First-principles data

Compound  Space group  Case  Functional  Remark  ΔE_sub [eV]
Mg3Pt2Sn2  P63/mmc  Ag substituting for Mg (11-fold site), 1 in 18  PBEsol  -  0.35
breyite (CaSiO3)  P-1  In-for-Ca substitution (site 3 of 3), 1 out of 6  BLYP  doubtful: it includes the strain energy of another functional's geometry  5.61
tetragonal Pd2GeSi  P4mm  Pt-for-Pd substitution (10-fold site), 1 out of 16  HSE06  -  -0.11
tetragonal intermetallic WPt6Cu  P4/mmm  Au-for-Cu substitution, 1 out of 4  r2SCAN+rVV10  -  0.66
Sc2RhGa3  P63/mmc  Zn substituting for Ga, 1 in 18  SG4  doubtful: it includes the strain energy of another functional's geometry  0.37
trigonal Nb2CSSe  P3m1  Si-for-C substitution, 1 out of 7  HSE06+D3(BJ)  -  2.42
monoclinic SnZrS3Se  C2/m  Pb-for-Sn substitution (next to 4 S and 2 Se), 1 out of 4  HSE06  doubtful: it includes the strain energy of another functional's geometry  1.40
tetragonal Al2NiIr2MnTi2  P-4m2  Au-for-Ir substitution (site 1 of 2), 1 out of 8  r2SCAN+SOC  -  1.67
infinite-layer CuCaO2  -  Rh-for-Cu substitution, 1 out of 8  vdW-DF-C09  doubtful: it includes the strain energy of another functional's geometry  0.85
orthorhombic intermetallic BaMgAg  Pnma  Li-for-Mg substitution, 1 out of 8  MS0  doubtful: it includes the strain energy of another functional's geometry  0.08
tetragonal barium zirconium tin oxide Ba2ZrSnO6  I4/mmm  S-for-O substitution, 1 out of 18  HSE06  doubtful: it includes the strain energy of another functional's geometry  3.78
monoclinic Ge9Si5  Cm  P-for-Si substitution (site 2 of 5), 1 out of 15  r²SCAN  -  0.69
monoclinic sodium iron oxide NaFeO2  Pc  F-for-O substitution (site 2 of 2), 1 out of 16  PBEsol  -  -0.18
tetragonal Zr3GeO8  I-42m  Se-for-Ge substitution, 1 out of 4  PBEsol  -  4.45
CdI2  P-3m1  Te substituting for I (site 2 of 5), 1 in 30  rVV10  -  2.06
tetragonal intermetallic Nb2Ru2Au  P4/mbm  Ni-for-Au substitution, 1 out of 6  r²SCAN  -  0.89
beta-BeO  -  Se-for-Be substitution, 1 out of 16  r²SCAN  -  10.70
NbC  P63/mmc  Ta substituting for Nb (site 1 of 2), 1 in 24  r²SCAN  -  0.00
L12 TiPt3  Pm-3m  Nb substituting for Ti, 1 in 8  PBEsol  -  1.30
orthorhombic iron nitride FeN2  Pnnm  Ni-for-Fe substitution, 1 out of 8  r²SCAN  -  -0.07
orthorhombic Zn3MgSi2O8  Imm2  Au-for-Mg substitution, 1 out of 4  HSE06  -  7.97
orthorhombic ruthenium tungsten oxide RuWO5  Amm2  P-for-O substitution (next to 2 Ru and 1 W), 1 out of 20  PBEsol  -  3.95
trigonal Ge  P-3m1  substitutional Ti impurity, 1 out of 36  MACE-MPA-0 (machine-learned potential)  -  1.51
trigonal intermetallic Ag2Cu  P-3m1  Li-for-Ag substitution (site 1 of 3), 1 out of 24  N12  doubtful: it includes the strain energy of another functional's geometry  -0.36